| Formula | Symmetry | Functional | Result |
|---|---|---|---|
| tetragonal Fr2 Nb1 O4 Tl1 | No. 82 | r2SCAN+SOC | valence spin splitting 36 meV; conduction spin splitting 5 meV |
| Ta2Ru3Si2 | R3m | r2SCAN+SOC | valence spin splitting 22 meV; valence spin splitting coefficient α 0.17 eV Å; conduction spin splitting 0.00 meV; conduction spin splitting coefficient α 0.14 eV Å |
| orthorhombic In2 Mo1 O8 Sn1 | No. 65 | r2SCAN+SOC | valence spin splitting 0.00 meV; valence spin splitting coefficient α 0.00 eV Å; conduction spin splitting 0.00 meV; conduction spin splitting coefficient α 0.00 eV Å |
| orthorhombic Ba1 Hf1 S3 | No. 62 | r2SCAN+SOC | valence spin splitting 0.00 meV; valence spin splitting coefficient α 0.00 eV Å; conduction spin splitting 0.00 meV; conduction spin splitting coefficient α 0.00 eV Å |
| monoclinic Mg2 O6 Rb2 Te1 | No. 12 | r2SCAN+SOC | valence spin splitting 0.00 meV; valence spin splitting coefficient α 0.00 eV Å; conduction spin splitting 0.00 meV; conduction spin splitting coefficient α 0.00 eV Å |
| orthorhombic K2 Li1 Se4 V1 | No. 70 | r2SCAN+SOC | valence spin splitting 0.00 meV; valence spin splitting coefficient α 0.00 eV Å; conduction spin splitting 0.00 meV; conduction spin splitting coefficient α 0.00 eV Å |
| monoclinic Ag1 Cr4 O14 Tl3 | No. 15 | r2SCAN+SOC | valence spin splitting 0.00 meV; valence spin splitting coefficient α 0.00 eV Å; conduction spin splitting 0.00 meV; conduction spin splitting coefficient α 0.00 eV Å |
| rhombohedral Br6 In2 Tl1 Y1 | No. 146 | r2SCAN+SOC | valence spin splitting 8 meV; valence spin splitting coefficient α 0.13 eV Å; conduction spin splitting 140 meV |